Simulation summary

## Mn (space group Fm-3m), P = 4 GPa
PBE results
remark: doubtful
lattice constant a: 3.492 Å
density: 8.566 g/cm³
mean distance to the nearest neighbour: 2.470 Å
shortest distance from Mn to its first shell of neighbours: 2.470 Å
longest distance from Mn to its first shell of neighbours: 2.470 Å
change in volume: -1.354 %
measured: Mn (I-43m) at ambient pressure: density = 7.3 g/cm³ (300 K)